{"compound": "orthorhombic Mn3Sn2", "space_group": "Pnma", "method": "BLYP", "magnetic moment per atom [μB per atom]": 1.33}
{"compound": "triclinic NbCrPt14", "space_group": "P-1", "method": "r2SCAN+rVV10", "magnetic moment per atom [μB per atom]": 0.15}